Calculated properties

AgSe(1 1 0) (space group F-43m), 19.0 Å slab by r²SCAN+D3(BJ) -> work function 6.03 eV
OsSbSe(0 0 1) (space group P2<sub>1</sub>/c), 11.8 Å slab by PBEsol -> work function 4.66 eV
In, (001)-oriented film, ~9 Å thick, outermost In replaced by Au by PBEsol -> work function 4.64 eV
PdSn<sub>4</sub>(0 0 1) (space group Ccce), 6.4 Å slab by PBEsol -> work function 4.17 eV
CoNiB<sub>2</sub>(1 0 0) (space group Pmn2<sub>1</sub>), 4.5 Å slab by LDA -> work function 5.48 eV
PtSn, (10-10)-oriented film, ~7 Å thick, outermost Sn replaced by Pb by optB88-vdW -> work function 3.96 eV
bcc Fe (space group Im-3m), (001) surface, 12.9 Å film by PBE -> work function 3.94 eV [experiment: work function = 4.68 eV (bcc, single crystal, (001) face)]
LaCu2In (space group Fm-3m), (110) surface, 4.8 Å film by PBEsol -> work function 2.84 eV
TiPdSi<sub>2</sub>(1 0 0) (space group Pmn2<sub>1</sub>), 7.8 Å slab by PBE -> work function 4.52 eV
TiPtSi<sub>2</sub>(1 0 0) (space group Pmn2<sub>1</sub>), 6.0 Å slab by PBEsol -> work function 4.62 eV
SrCu<sub>2</sub>Sb<sub>2</sub>(1 0 0) (space group P4/nmm), 9.2 Å slab by vdW-DF -> work function 3.97 eV
AuCu3-type YSn3 (space group Pm-3m), (111) surface, 10.7 Å film by PW91 -> work function 3.88 eV
FeB-type TiSi(0 0 1) (space group Pnma), 10.0 Å slab by PBE -> work function 4.08 eV
MoReS4 (space group Cm), sheet, 1 layer by PBE+D3(BJ) -> work function 4.48 eV
PtPdSi2 (space group Pmc21), (010) surface, 12.2 Å film by PBE -> work function 4.76 eV
FeNiB<sub>2</sub>(0 1 0) (space group P2<sub>1</sub>/m), 10.6 Å slab by PBEsol -> work function 5.35 eV
hexagonal ReB<sub>2</sub>(10-10), 5.0 Å slab by PBEsol -> work function 4.74 eV
TiMoSi<sub>2</sub>(1 0 0) (space group Imm2), 6.2 Å slab by PBEsol -> work function 3.83 eV
SnO<sub>2</sub>, point defect In<sub>Sn</sub> in a sheet, In doping level: 25% by PBE -> work function 8.12 eV
HfTe<sub>2</sub> (space group P-3m1), atomically thin sheet, thickness of 5 layers by PBE+D3(BJ) -> work function 4.76 eV
TiAl2, (001) film, about 12 Å thick, with Ge for the outermost Al by PBEsol -> work function 3.93 eV
Si3C2Ge (space group Imm2), (100) surface, 4.9 Å film by LDA -> work function 5.23 eV
epsilon-Ag<sub>3</sub>Sn(1 0 0), 4.8 Å slab by PBEsol -> work function 4.42 eV
Au, (111) film, about 12 Å thick by PW91 -> work function 5.22 eV